Within r²SCAN, an O atom (bonded to 3 In and 1 Ga; 3.37 Å from the defect) at an O vacancy (charge +2; the missing O was bonded to 2 In and 2 Zn; nearest metals Zn at 2.2 Å, In at 2.4 Å, In at 2.5 Å, Zn at 2.7 Å and Ga at 3.4 Å) in amorphous In-Ga-Zn oxide (In:Ga:Zn = 3:1:1) (remark: such values missed their lab check; a learned potential made the glass) is found to have a C_Q (e²qQ/h) of ¹⁷O of -3.06 MHz and an EFG asymmetry parameter η of 0.72.

Within HSE06-D3(BJ)//r²SCAN+rVV10 with a CCSD(T) cluster correction, the reaction AsH3(g) + H* → AsH2* + H2(g) (exchange with a surface group; the two bonds swap partners) at a surface Si atom on H-covered Si(111) (1.15 nm² cell) (remark: not checked against measurements) is found to have an energy barrier relative to the adsorbed reactants of 2.29 eV, an energy of the transition state with respect to the infinitely separated reactants of 2.10 eV, a ΔE‡_rev (adsorbed products → TS) of 2.61 eV and an overall kinetic barrier (largest E_later − E_earlier over all pairs of states, counting desorption) of 2.29 eV.

Within r²SCAN+rVV10, Y(EtCp)3 adsorbed on bare Cu(111) (undissociated, 0.67 molecules/nm²) is found to have a net charge of the adsorbed species by Bader partitioning of 0.05 e and an adsorption-induced work function change of -1.20 eV.

Within rev-vdW-DF2, Ti(CH2)(CH3)Cp2 adsorbed on Si-terminated TiSi(210) (axes b < c < a) (remark: this method missed its lab check) is found to have a formation energy relative to Ti(s), CH4(g) and H2(g) of 10.16 eV.

Within transition-state theory on r²SCAN+rVV10, the etch step *TiF2 + HF(g) → *TiF2-F + H (on 1 O) (HF splitting its H-F bond) on fluorinated rutile TiO2(110), with 5.2 terminal F and 5.2 bridging F per nm² (at a site where one Ti atom starts bonded to O at 1.86, O at 1.90, O at 1.90, O at 2.02, F at 1.97, F at 1.97 Å, 1.15 nm² cell) (remark: not checked against measurements; sensitive to the slab's thickness; the surface is metastable, as it has a lower form) is found to have a base-10 logarithm of the forward rate per unoccupied site in s⁻¹, from the gas at 1 Torr, 25 °C of -11.2, a base-10 logarithm of the forward rate per unoccupied site in s⁻¹, from the gas at 1 Torr, 250 °C of -5.6, a base-10 logarithm of the forward rate per unoccupied site in s⁻¹, from the gas at 1 Torr, 600 °C of -2.5, a log10 k_ads→TS (s⁻¹) at 25 °C, adsorbed state as reactant of -6.1, a log10 k_ads→TS (s⁻¹) at 250 °C, adsorbed state as reactant of 1.3 and a log10 k_ads→TS (s⁻¹) at 600 °C, adsorbed state as reactant of 5.2.

Within r²SCAN, a Zn atom (bonded to 4 O; 3.04 Å from the defect) at an O vacancy holding two H (charge 0; as two H on metals; the missing O was bonded to 4 In; nearest metals In at 2.1 Å, In at 2.2 Å, In at 2.2 Å, In at 2.3 Å and Zn at 3.5 Å) in amorphous indium-zinc oxide (1:1 In:Zn) (remark: such values missed their lab check; a learned potential made the glass) is found to have a C_Q(⁶⁷Zn) of 23.9 MHz and an EFG asymmetry parameter η of 0.41.

Within r²SCAN+rVV10 on rescaled rev-vdW-DF2 geometries, Sb in place of one N atom 4.3 Å below the TiN(100) surface (remark: the same calculation in rev-vdW-DF2 missed its lab check on pure metals; run without spin, though it may be magnetic) is found to have a substitution energy (Sb taken from gaseous SbH3 minus 3/2 H2, N returned to gaseous NH3 minus 3/2 H2) of 9.56 eV.

V_Si near the interface of Si0.75Ge0.25 grown pseudomorphically on Si(001) (Si0.75Ge0.25 side of interface 1, depth 3.4 Å, 4 Si first neighbours) was studied in HSE06 (remark: one site in one model; one charge is only metastable; this method missed its lab check), where its trap energy ET − EV for the +2/+1 transition, with respect to the Si0.75Ge0.25 valence band equals -0.25 eV, its thermodynamic transition level (+2/+1), energy below the conduction band edge of Si0.75Ge0.25 equals 1.16 eV, its trap energy ET − EV for the +2/+1 transition, referenced to the Si valence band equals 0.01 eV and its depth of the (+2/+1) transition level below the Si conduction band edge equals 1.11 eV.

Within r²SCAN, wurtzite Al0.75Sc0.25N with Zr on 18.8% of the cation sites and compensating vacancies on 6.25% of the cation sites (stress-free, one quasi-random Al24Sc12Zr9N48 cell, single domain) (remark: the same calculation in r2SCAN+rVV10 missed its lab check) is found to have a piezoelectric strain coefficient d33 of 58.3 pm/V, a piezoelectric strain coefficient d31 of -19.5 pm/V, a piezoelectric strain coefficient d15 of -0.7 pm/V and a d33,f with in-plane substrate clamping, along c of 25.20 pm/V.

an O vacancy in amorphous In-Ga-Zn oxide (In:Ga:Zn = 2:1:1) (mean over 4 sites with 1 In + 2 Ga around the O site, Fermi level at the conduction band minimum, against ½O2) was studied in HSE06 (remark: a learned potential made the glass; not checked against measurements; some of its traps are shallow in r2SCAN, and may ionise in a larger cell), where its E_form, charge state 0 equals 3.58 eV.

dissociative ionization of gaseous AlCl(OH) to AlCl⁺ + OH + 2e⁻ by electron impact was studied in CCSD(T)//ωB97X-D3(BJ) (remark: not checked against measurements), where its thermochemical onset at 0 K equals 12.65 eV.

Within optB88-vdW//rev-vdW-DF2, MoOCl adsorbed on Si-terminated hexagonal MoSi2(10-11) (remark: the same calculation in rev-vdW-DF2 missed its lab check on binding energies) is found to have a harmonic-oscillator adsorption free energy at 10 Pa, 200 °C of -3.89 eV, a harmonic-oscillator adsorption free energy at 10 Pa, 300 °C of -3.58 eV and a harmonic-oscillator adsorption free energy at 10 Pa, 400 °C of -3.28 eV.

Within r²SCAN, an O atom (neighbours Zn at 1.95 Å (which has 4 O), In at 2.07 Å (5 O), In at 2.08 Å (4 O); 2.57 Å from the defect) at an O vacancy holding two H (charge 0; as two H on metals; the missing O was bonded to 2 In, 1 Ga and 1 Zn; nearest metals Ga at 1.7 Å, Zn at 2.0 Å, In at 2.2 Å, In at 2.6 Å and Zn at 3.3 Å) in a-InGaZnO4 obtained at a quenching rate of 3 K ps⁻¹ (remark: not checked against measurements; a learned potential made the glass; with the core hole its sign may differ) is found to have an initial-state contribution to the O 1s binding energy shift from the average over O atoms in the defect-free film of 0.28 eV and an initial-state contribution to the O 1s binding energy shift, referenced to the same atom with no defect present of 0.52 eV.

Within CCSD(T)//ωB97X-D3(BJ), the dissociation of an isolated SnClBr molecule into SnBr and Cl⁻ upon capture of a free electron (remark: not checked against measurements) is found to have a thermochemical onset at 0 K of 0.33 eV.

Within a collision-limit estimate on PBE0-D3(BJ), the gas-phase reaction InMe2(OCH2CF3) → InMe2 + OCH2CF3 (remark: not checked against measurements) is found to have a log10 of the upper limit to the high-pressure-limit rate constant (s⁻¹) at 200 °C of -17.9, a log10 of the upper limit to the high-pressure-limit rate constant (s⁻¹) at 300 °C of -11.3 and a log10 of the upper limit to the high-pressure-limit rate constant (s⁻¹) at 400 °C of -6.6.

F on O's site in a stack of amorphous HfO2 between W(110) electrodes (site coordinated to 1 Hf and 3 W, 2.1 Å from the electrode's surface plane at interface 1, 8.8×10¹³ cm⁻²) was studied in PBEsol (remark: one site in one model; the defect moves or rebonds away from this site; only its sign was checked against measurements), where its ΔΦB,n (> 0 when the effective work function increases) equals 0.09 eV.

The reaction O-H* + MoO2Cl2 → O-MoO2Cl* + HCl at a full inhibitor layer of (3-aminopropyl)triethoxysilane (bound by APTES + H* → SiC7H18NO2* + C2H6O; 1.4 per nm²) on amorphous SiO2 with 4.1×10¹⁴ OH/cm² (simulation cell cross-section 1.45 nm²) was studied in rev-vdW-DF2//r²SCAN+rVV10 (remark: not checked against measurements; one patch of a glass that a learned potential made; the slab has a lower form), where its reaction energy before product desorption, relative to the separated reactants equals 0.20 eV.

substitutional P at a lattice site 0.8 Å below the stepped Ru(10-15) surface was studied in rev-vdW-DF2 (remark: this method missed its lab check on pure metals), where its reaction energy of P-for-Ru substitution by PH3 gas, with 3/2 H2(g) and solid Ru as by-products equals -1.53 eV and its segregation energy E_seg with respect to the same type of site at a depth of 3.9 Å (negative if this site is favoured) equals -1.73 eV.

Within B3LYP-D4/C-PCM, the first transition state in the aqueous cleavage of the B-O bond of B(OH)2-OSi(OH)3 (a cluster model of borosilicate glass) by water (helped by F⁻) (3 further explicit waters, etchant at 1 mol/L, associative path; at this point: B-O forms) is found to have a length of the B–O bond to the leaving group of 1.398 Å, a magnitude of the imaginary vibrational frequency of 223 1/cm, a bond-forming B–O distance of 1.999 Å and a ∠(forming bond, bond to LG) of 102 deg.

the gas-phase protolysis GeCl4 + CH3OH → GeCl3OCH3 + HCl was studied in transition-state theory with Eckart tunneling on ωB97M-V//ωB97X-D3(BJ) (remark: this method missed its lab check on rates), where its log10 k at 100 °C (high-pressure limit, k in cm³ molecule⁻¹ s⁻¹) equals -23.7, its log10 k at 200 °C (high-pressure limit, k in cm³ molecule⁻¹ s⁻¹) equals -21.6, its log10 k at 300 °C (high-pressure limit, k in cm³ molecule⁻¹ s⁻¹) equals -20.3 and its log10 k at 400 °C (high-pressure limit, k in cm³ molecule⁻¹ s⁻¹) equals -19.3.

the reaction of adsorbed TiHI3 with adsorbed H to give adsorbed TiI3 and adsorbed H2 on Al-terminated γ-TiAl(110) was studied in RPBE//rev-vdW-DF2 (remark: the saddle is only one stage's, and another may be higher; a lower path, on which other bonds change too, may exist; DFT didn't follow the whole path), where its ΔE‡ from the separately adsorbed reactants equals 1.32 eV.

gaseous RuCpMe(CO)⁻ (doublet, anion of: carbonyl(cyclopentadienyl)(methyl)ruthenium) was studied in ωB97X-D3(BJ), where its ZPVE equals 3.446 eV.

a free pair of neutral aluminum and yttrium atoms (energies in the center-of-mass system, classical scattering by the repulsive branch of the lowest state identified) was studied in scalar-relativistic LDA (remark: not checked against measurements), where its momentum-transfer cross section at 100 eV equals 3.85 Å², its momentum-transfer cross section at 300 eV equals 2.15 Å², its momentum-transfer cross section at 1000 eV equals 1.03 Å² and its momentum-transfer cross section at 3000 eV equals 0.479 Å².

Within HSE06, N at a substitutional site neighboring O in an interstitial position in diamond-cubic Ge [No. 227] (minimum-energy configuration at every charge state) (remark: a charge isn't stable at this strain) is found to have an ε(+1/0) − E_VBM at +2% (001) biaxial strain, lowest-energy orientation of -0.088 eV.

the reaction Ta((CH3)3CN)(NH2)* → Ta((CH3)3CNH)(NH)* on N-terminated ε-TaN(10-11) was studied in rev-vdW-DF2, where its N–H distance in the transition state, breaking bond equals 1.33 Å, its length of the forming N-H bond in the transition state equals 1.29 Å, its magnitude of the TS imaginary frequency with the slab atoms held fixed equals 1604 1/cm, its net Bader charge on the adsorbate in the activated complex equals 0.13 e and its ΔZPE‡ (forward) equals -0.14 eV.

Within ωB97M-V/C-PCM//B3LYP-D4, the aqueous cleavage of the Ge-O bond of Ge(OH)3-OSiH3 (a cluster model of SiGe's oxide) by NH2OH (by its O) (3 further explicit waters, etchant at 1 mol/L, associative path) (remark: this method missed its lab check; the change with temperature is unreliable) is found to have a log10(k_Eyring/s⁻¹) per bond at 80 °C with 1 mol/L etchant of 1.3.

an O vacancy in amorphous In-Ga-Zn oxide (In:Ga:Zn = 10:1:1) (177-atom sample no. 5) was studied in HISS (remark: a learned potential made the glass; not checked against measurements), where its long-range migration enthalpy Em from the ground-state site, q = +2 equals 1.41 eV.

single Bi atom on free-standing ML 1T-PtSe2 with a top-bottom Se vacancy pair at the shortest possible separation was studied in HSE06+rVV10 on r²SCAN+rVV10 geometries (remark: not checked against measurements; leaving the opening costs more), where its cross-layer diffusion barrier starting at the landing site equals 1.77 eV.

Within harmonic transition-state theory on RPBE//rev-vdW-DF2, the reaction C2H5* → CH3CH* + H* on Si-terminated Mo3Si(110) is found to have a log10 kf(200 °C) in s⁻¹ of 2.8, a log10 kf(300 °C) in s⁻¹ of 4.5, a log10 kf(400 °C) in s⁻¹ of 5.7 and a log₁₀(k_−1/s⁻¹), reverse step, per site with θ = 1 for each reacting adsorbate, T = 300 °C of 11.7.

Within HSE06 on r²SCAN geometries, an O atom (neighbours Zn at 1.92 Å (which has 3 O), Zn at 1.98 Å (4 O), In at 2.15 Å (6 O); 2.23 Å from the defect) at an O vacancy holding one H (charge -1; as H on metal; the missing O was bonded to 1 In and 3 Zn; nearest metals Zn at 1.5 Å, Zn at 1.7 Å, Zn at 1.8 Å, Zn at 2.6 Å and Zn at 2.9 Å) in amorphous indium-zinc oxide (1:3 In:Zn) (remark: such values missed their lab check; a learned potential made the glass; metals trap two of the electrons, and in HSE06 such forms are almost never as stable as charge +1) is found to have a C_Q (e²qQ/h) of ¹⁷O of 4.71 MHz and an EFG asymmetry parameter η of 0.78.

yttrium in place of an tungsten atom in amorphous WN (avg. over sites) was studied in PBEsol on r²SCAN geometries (remark: not checked against measurements; a learned potential made the glass), where its energy of substitution with Y and W chemical potentials taken from the bulk elements equals -2.00 eV.

A Be-on-Hf substitution in monoclinic HfO2 [No. 14] (charge -2, C1 symmetry, local vibrational mode: the 2nd highest of 2) was studied in r²SCAN (remark: its lab check passed, but had no case like this; may lie within the host's longitudinal optical band), where its harmonic vibrational frequency equals 863 1/cm and its harmonic vibrational frequency with ¹⁸O substituted for ¹⁶O at an O site 1.55 Å from the defect Be atom equals 847 1/cm.